Computed values

Q: What does HSE06 ΔSCF on HSE06+D3(BJ) geometries give for a Si atom (bonded to 3 O at 1.65 to 1.66 Å and 1 Si at 2.42 Å; 1.4 Å from the defect's centre; 3.3 Å into the amorphous SiO2 from the interface) at an O vacancy (charge 0; 2.7 Å into the amorphous SiO2 from the interface) in a stack of amorphous SiO<sub>2</sub>/monolayer MoS<sub>2</sub> stack (remark: atoms' shifts narrowly missed their lab check; one small model of the interface; the frozen core made Si's shifts 12% too large in test molecules)?
A: The E<sub>B</sub>(Si 2p, with defect) − E<sub>B</sub>(Si 2p, same atom without defect) is -0.68 eV.

Q: What does PBEsol ΔSCF on HSE06 geometries give for a Si atom (bonded to 4 O at 1.61 to 1.63 Å; bonded to the added O; 5.7 Å into the amorphous SiO2 from the other interface) at a Si dangling bond (backed by three O) with added OH (charge 0; 5.4 Å into the amorphous SiO2 from the interface) in a stack of nitrided SiO2 on Si(001) (remark: atoms' shifts narrowly missed their lab check; one small model of the interface; the frozen core made Si's shifts 12% too large in test molecules)?
A: The E<sub>B</sub>(Si 2p, with defect) − E<sub>B</sub>(Si 2p, same atom without defect) is 0.39 eV, the initial-state contribution to the Si 2p core-level shift relative to the same atom without the defect is 0.29 eV and the ΔE<sub>B</sub>^final(Si 2p), screening term only, vs. the same atom without the defect is 0.10 eV.

Q: What does PBEsol ΔSCF on HSE06 geometries give for a Si atom (bonded to 3 O at 1.62 to 1.65 Å and 1 Si at 2.39 Å; 1.3 Å from the defect's centre; 3.8 Å into the amorphous SiO2 from the interface) at an O vacancy (charge 0; 3.2 Å into the amorphous SiO2 from the interface) in a stack of amorphous SiO2 on amorphous InGaZnO4 (remark: atoms' shifts narrowly missed their lab check; one small model of the interface; the frozen core made Si's shifts 12% too large in test molecules)?
A: The Si 2p XPS peak shift toward higher binding energy from the average position inside the amorphous SiO<sub>2</sub> before the defect is introduced is -0.84 eV, the Si 2p initial-state shift with respect to the average binding energy in the interior of the amorphous SiO<sub>2</sub> without the defect is -0.23 eV and the Si 2p binding energy shift arising from final-state effects, relative to the average line inside the amorphous SiO<sub>2</sub> in the absence of the defect is -0.61 eV.

Q: What does r²SCAN ΔSCF on HSE06 geometries give for a Si atom (bonded to 2 O at 1.63 to 1.69 Å and 1 C at 2.15 Å; 2.6 Å from the defect's centre; 1.5 Å into the amorphous SiO2 from the interface) at interstitial C (charge 0; 0.9 Å into the 4H-SiC from the interface) in a stack of SiO<sub>2</sub>/4H-SiC(1-100) (remark: atoms' shifts narrowly missed their lab check; one small model of the interface; includes a wider rearrangement of the stack; atoms move off their sites; the frozen core made Si's shifts 12% too large in test molecules)?
A: The E<sub>B</sub>(Si 2p, with defect) − E<sub>B</sub>(Si 2p, same atom without defect) is -0.67 eV.

Task: estimate the HSE06 ΔSCF result for a Si atom (bonded to 4 O at 1.57 to 1.64 Å; bonded to the added O; 0.3 Å into the amorphous SiO2 from the interface) at interstitial O (charge -2; 1.1 Å into the amorphous HfO2 from the interface) in a stack of amorphous HfO2 on amorphous SiO2 (remark: atoms' shifts narrowly missed their lab check; one small model of the interface; the frozen core made Si's shifts 12% too large in test molecules).
Answer: Si 2p XPS peak shift toward higher binding energy from the average position inside the amorphous SiO<sub>2</sub> before the defect is introduced -1.92 eV

Q: What does PBEsol ΔSCF on HSE06 geometries give for a Si atom (bonded to 3 O at 1.60 to 1.68 Å and 1 Si at 2.34 Å; 3.3 Å from the defect's centre; 1.2 Å into the amorphous SiO2 from the interface) at an O vacancy with added Cl (charge -1; 0.1 Å into the amorphous SiO2 from the interface) in a stack of orthorhombic Hf<sub>0.5</sub>Zr<sub>0.5</sub>O<sub>2</sub>(100)/amorphous SiO<sub>2</sub> stack (remark: atoms' shifts narrowly missed their lab check; one small model of the interface; the alloy is an ordered stand-in; includes a wider rearrangement of the stack; atoms move off their sites; the frozen core made Si's shifts 12% too large in test molecules)?
A: The E<sub>B</sub>(Si 2p, with defect) − E<sub>B</sub>(Si 2p, same atom without defect) is -0.91 eV, the initial-state contribution to the Si 2p core-level shift relative to the same atom without the defect is -0.54 eV and the ΔE<sub>B</sub>^final(Si 2p), screening term only, vs. the same atom without the defect is -0.37 eV.

Q: What does PBEsol ΔSCF on HSE06 geometries give for a Si atom (bonded to 3 O at 1.63 to 1.71 Å; 1.5 Å from the defect's centre; 1.1 Å into the amorphous SiO2 from the SiO2/HfO2 interface nearest the channel's upper face) at an O vacancy (charge 0; 0.6 Å into the amorphous SiO2 from the SiO2/HfO2 interface nearest the channel's upper face) in a stack of HfO2/SiO2 on Si(110) (remark: atoms' shifts narrowly missed their lab check; one small model of the interface; the frozen core made Si's shifts 12% too large in test molecules)?
A: The E<sub>B</sub>(Si 2p, with defect) − E<sub>B</sub>(Si 2p, same atom without defect) is -1.35 eV, the initial-state contribution to the Si 2p core-level shift relative to the same atom without the defect is -0.76 eV and the ΔE<sub>B</sub>^final(Si 2p), screening term only, vs. the same atom without the defect is -0.59 eV.

Q: What does PBEsol ΔSCF on HSE06 geometries give for a Si atom (bonded to 3 O at 1.65 to 1.66 Å and 1 Si at 2.49 Å; 1.4 Å from the defect's centre; 2.8 Å into the amorphous SiO2 from the Si/SiO2 interface at the channel's lower face) at an O vacancy (charge 0; 1.7 Å into the amorphous SiO2 from the SiO2/Hf0.5Zr0.5O2 interface nearest the channel's lower face) in a stack of Hf<sub>0.5</sub>Zr<sub>0.5</sub>O<sub>2</sub>/SiO<sub>2</sub> on a (001)-oriented silicon substrate (remark: atoms' shifts narrowly missed their lab check; one small model of the interface; a final state kept from drawing electrons into an empty level; the frozen core made Si's shifts 12% too large in test molecules)?
A: The E<sub>B</sub>(Si 2p, with defect) − E<sub>B</sub>(Si 2p, same atom without defect) is -0.66 eV, the initial-state contribution to the Si 2p core-level shift relative to the same atom without the defect is -0.06 eV and the ΔE<sub>B</sub>^final(Si 2p), screening term only, vs. the same atom without the defect is -0.60 eV.

Task: estimate the HSE06 ΔSCF result for a Si atom (bonded to 4 Si at 2.34 to 2.37 Å; 2.6 Å from the defect's centre; 7.5 Å into the Si from the other interface) at interstitial H (charge -1; 7.9 Å into the Si from the interface) in a stack of Si<sub>4</sub>O<sub>5</sub>N<sub>2</sub>/Si(001) interface (remark: atoms' shifts narrowly missed their lab check; one small model of the interface; the frozen core made Si's shifts 12% too large in test molecules).
Answer: E<sub>B</sub>(Si 2p, with defect) − E<sub>B</sub>(Si 2p, same atom without defect) -0.62 eV

Q: What does PBEsol ΔSCF on HSE06 geometries give for a Si atom (bonded to 3 Si at 2.33 to 2.35 Å; 0.0 Å from the defect's centre; 0.5 Å into the Si0.75Ge0.25 from the interface) at a Si dangling bond (backed by three Si, a centre of the Pb family) (charge -1; 0.5 Å into the Si0.75Ge0.25 from the interface) in a stack of SiO<sub>2</sub> on (110)-oriented Si<sub>0.75</sub>Ge<sub>0.25</sub> strained to match the silicon lattice (remark: atoms' shifts narrowly missed their lab check; one small model of the interface; the frozen core made Si's shifts 12% too large in test molecules)?
A: The E<sub>B</sub>(Si 2p, with defect) − E<sub>B</sub>(Si 2p, same atom without defect) is -1.27 eV, the initial-state contribution to the Si 2p core-level shift relative to the same atom without the defect is -0.96 eV and the ΔE<sub>B</sub>^final(Si 2p), screening term only, vs. the same atom without the defect is -0.31 eV.

Task: estimate the HSE06 ΔSCF on r²SCAN geometries result for vanadium at the silicon position in disilicon dinitride oxide (Cmc2<sub>1</sub>, #36) (charge +1, atom: Si with 1 O at 1.61 Å and 3 N at 1.71 to 1.76 Å, 3.0 Å from the defect) (remark: such values missed their lab check; the frozen core may make Si's shifts 10 to 20% too large).
Answer: Si 2p core-level binding energy shift from the defect-free crystal 0.82 eV

Task: estimate the HSE06 ΔSCF on r²SCAN geometries result for boron at the carbon position neighboring phosphorus at the carbon position in 4H-silicon carbide (4H polytype, charge 0, on the C site with 4 Si at 1.89 Å and the C site with 4 Si at 1.88 to 1.90 Å, atom: Si with 2 C at 1.86 to 1.87 Å, 1 B at 1.89 Å and 1 P at 2.15 Å, 1.9 Å from the defect) (remark: such values missed their lab check; the frozen core may make Si's shifts 10 to 20% too large).
Answer: Si 2p core-level shift relative to the same site in the perfect crystal -0.78 eV and Si 2p core-level shift with respect to the site-averaged pristine bulk value -0.79 eV

Q: What does r²SCAN ΔSCF on HSE06 geometries give for a Si atom (bonded to 3 Si at 2.33 to 2.47 Å; 3.8 Å from the defect's centre; 4.3 Å into the Si from the interface) at a Si vacancy (charge 0; 4.6 Å into the Si from the interface) in a stack of HfO<sub>2</sub>/Si(001) interface (remark: atoms' shifts narrowly missed their lab check; one small model of the interface; atoms move off their sites; the defect has rebonded away from its first site; the frozen core made Si's shifts 12% too large in test molecules)?
A: The E<sub>B</sub>(Si 2p, with defect) − E<sub>B</sub>(Si 2p, same atom without defect) is 0.39 eV.